Calculated properties

With DFT (PBEsol), we obtain for HfNbRuN3 (space group P312, no. 149) a softest optical mode frequency at q = 0 (negative if unstable) of -69.16 cm⁻¹.
Calculations on Ir3Si (space group P4/mmm, no. 123) with MACE-MPA-0 (machine-learned potential) yield a c44 of 117.8 GPa, a VRH Poisson's ratio of 0.335, a longitudinal wave speed c_L in a polycrystal of 5.211 km/s, an aggregate shear-wave velocity V_S of 2.598 km/s and a θ_D from the mean sound velocity of 362.8 K.